First-principles data

The Mössbauer signal from 119Sn nuclei in Ca3AgSn3 in C2/m, no. 12 was studied in r²SCAN, where its ⟨δ⟩ relative to CaSnO3 or SnO2 equals 1.93 mm/s.
Within r²SCAN, the Mössbauer signal from 119Sn nuclei in Hf2CoCuSn2 in P3m1, no. 156 is found to have a ⟨δ⟩ relative to CaSnO3 or SnO2 of 1.45 mm/s.
The 119Sn Mössbauer spectrum of Sr4Ca3Sn3N2 in Cmmm was studied in r²SCAN, where its ⟨δ⟩ relative to CaSnO3 or SnO2 equals 1.97 mm/s.
The Mössbauer signal from 119Sn nuclei in TiSn7O16 in Immm, no. 71 was studied in r²SCAN, where its ⟨δ⟩ relative to CaSnO3 or SnO2 equals 0.04 mm/s.
Within r²SCAN, the Mössbauer signal from 119Sn nuclei in Ba2ZnIn3Sn4 in P-4m2, no. 115 is found to have a ⟨δ⟩ relative to CaSnO3 or SnO2 of 2.20 mm/s.
Within r²SCAN, the Mössbauer signal from 119Sn nuclei in Sr2CaPd4Sn3 in P-4m2, no. 115 is found to have a ⟨δ⟩ relative to CaSnO3 or SnO2 of 1.79 mm/s.
Within r²SCAN, the Mössbauer signal from 119Sn nuclei in La2Ir3ZnSn4 in P-4m2, no. 115 is found to have a ⟨δ⟩ relative to CaSnO3 or SnO2 of 1.57 mm/s.
Within r²SCAN, the Mössbauer signal from 119Sn nuclei in LiAu3Sn4 in P63mc, no. 186 is found to have a ⟨δ⟩ relative to CaSnO3 or SnO2 of 2.29 mm/s.
Within r²SCAN, the Mössbauer signal from 119Sn nuclei in LaSc2NiRh2Sn3 in Amm2, no. 38 is found to have a ⟨δ⟩ relative to CaSnO3 or SnO2 of 1.76 mm/s.
The 119Sn Mössbauer spectrum of Sr2Pd9Sn4 in P-3m1 was studied in r²SCAN, where its ⟨δ⟩ relative to CaSnO3 or SnO2 equals 1.65 mm/s.
Within r2SCAN+rVV10, the 119Sn Mössbauer spectrum of Ag2ScSn3Te6 in C2/m is found to have a ⟨δ⟩ relative to CaSnO3 or SnO2 of 3.34 mm/s.
The Mössbauer signal from 119Sn nuclei in HfMn6GaSn5 in P-6m2, no. 187 was studied in r²SCAN, where its ⟨δ⟩ relative to CaSnO3 or SnO2 equals 1.89 mm/s.